Computed values

A dilute Sn dopant in monoclinic FeGe was studied in r2SCAN, where its enthalpy of solution of Sn substituting for Ge equals 0.45 eV, its enthalpy of solution of Sn substituting for Ge at the solubility limit equals 0.45 eV and its relaxation volume of Sn on the Ge site equals 7.4 Å3. The (110) surface of Be26NiSe27 (space group F-43m) was studied in r2SCAN, where its surface energy equals 0.53 J/m². Within the study of doping limits (r²SCAN+rVV10, against HSE06's band edges), monoclinic Hg3SeS2 (space group #5) is found to have a p-type Fermi-level pinning energy above the valence-band maximum of -0.07 eV and an n-type pinning energy below the CBM of 0.073 eV. Bi16Mg7PtO48 (space group Fmmm) was studied in r²SCANh, where its E_f equals -1.28 eV per atom. Within r2SCAN, the (110) face of Heusler Ru2NbAl is found to have an adsorption energy E_ads of F at the r2SCAN level of -1.614 eV. trigonal Ca17MgGa18Se18S27 (space group #156) was studied in vdW-DF-cx, where its average volume per atom equals 23.8 Å3/atom. An interstitial calcium atom (Ca(i)) in trigonal In2Al4O9 (space group #165) was studied in r2SCAN, where its insertion voltage V_ins (one Ca atom added) equals -0.82 V, its relaxation volume of one Ca interstitial equals 58.6 Å3 and its net cell magnetic moment change ΔM for one added Ca atom equals 0.00 Bohr magnetons. Within HSE06, tetragonal HgSnAs2 (space group #122) is found to have a calculated Eg of 0.00 eV. The (100) face of monoclinic CdP4 (space group #14) was studied in r2SCAN, where its ΔE_ads of undissociated CH4 at the r²SCAN level equals -0.12 eV. Within r²SCAN+rVV10, the (010) face of monoclinic Sc2Se2S (space group #12) is found to have an IP of 5.57 eV. A neutral cadmium-site vacancy (V(Cd)) in tetragonal CuCdAlTe3 (space group #122) was studied in r²SCAN+rVV10, where its change in net magnetic moment per vacancy equals 0.00 Bohr magnetons. orthorhombic LaMgSi (space group #62) was studied in r2SCAN, where its mass per unit volume equals 4.33 g/cc, its E_compound − E_competing phases equals 34 meV/atom, its cohesion energy equals 4.01 eV per atom and its DOS at EF equals 0.48 per eV per atom. orthorhombic Sc2Rh5Sb (space group #55) was studied in r2SCAN, where its √⟨v_F²⟩ equals 3.13 10⁵ m/s, its ωp (E ∥ a) equals 3.39 eV, its plasma frequency along the b axis equals 2.50 eV and its plasma energy along the c direction equals 2.90 eV. monoclinic SnPO3F (space group #14) was studied in HSE06, where its calculated Eg equals 4.45 eV. Within r²SCAN+rVV10, monoclinic HfTa2Se6 (space group #12) is found to have a net spin moment of 0.00 μB/atom. The (112) surface of Ca2AgAu2 (space group Immm) was studied in the study of adsorption in HSE06 (starting from r²SCAN's structures), where its E_ads(H) from HSE06 equals -0.18 eV, its E_ads(Cl) from HSE06 equals -2.32 eV and its HSE06 adsorption energy of H relative to that of Cl equals 2.14 eV. Within r2SCAN, hexagonal ZrNb3N4 (space group #187) is found to have a G-modulus of 191 GPa and an elastic modulus (E) of 474 GPa. Within r2SCAN, the (001) surface of Zr2TiSnO8 (space group P2) (remark: with the H2O split) is found to have a H2O adsorption energy at a metal or metalloid cation site of -1.70 eV and a H2O adsorption energy minus NH3 adsorption energy on a metal/metalloid cation of -0.16 eV. Within r2SCAN, low-temperature Li3AsO4 is found to have an average volume per atom of 10.4 Å3/atom. Within HSE06+D3, tetragonal CsNaTe (space group #129) is found to have a calculated Eg of 3.10 eV. cubic WAl6Ge (space group #200) was studied in r2SCAN, where its E_f equals -0.08 eV per atom. monoclinic K2Sc3Te6 (space group #12) was studied in r2SCAN, where its average volume per atom equals 34.5 Å3/atom. Sr2IrO4 (space group I41/acd) was studied in r²SCAN+rVV10, where its G-modulus equals 55 GPa and its elastic modulus (E) equals 146 GPa. cubic LiCu3TiTe4 (space group #215) was studied in r²SCAN+rVV10, where its net spin moment equals 0.00 μB/atom. Within r2SCAN, tetragonal MgTaPt6 (space group #123) is found to have an average volume per atom of 15.4 Å3/atom. The (10-2) face of monoclinic CoNi3Si4 (space group #11) (without spin polarization) was studied in r2SCAN, where its E_vac − EF equals 5.12 eV. Within r2SCAN, Bi16AuSc15S48 (space group R3) is found to have a bulk modulus of 63 GPa. The (10-1) surface of Bi4P3Te (space group Pm) was studied in r2SCAN, where its surface energy equals 0.21 J/m². Within r2SCAN, Zr4TaAl3 (space group I4/mcm) is found to have a maximum local magnetic moment of 0.35 Bohr magnetons, a saturation magnetization of 0.00 T, a magnitude of the spin polarization at the Fermi level of 0.00 % and an energy of the lowest non-ferromagnetic order relative to the ferromagnetic state of -11 meV per magnetic atom. tetragonal Cu6SnWS8 (space group #115) was studied in r2SCAN, where its average volume per atom equals 18.7 Å3/atom. Ti4TaN4 (space group I4/m) was studied in r²SCAN+rVV10, where its net spin moment equals 0.00 μB/atom. In the lab, NiSO4 (Cmcm) shows a density of 4.01 g/cm³ (orthorhombic, 298 K). NiSO4 (space group Cmcm) was studied in r²SCAN+rVV10, where its mass per unit volume equals 4.10 g/cc, its E_compound − E_competing phases equals -112 meV/atom and its cohesion energy equals 4.69 eV per atom.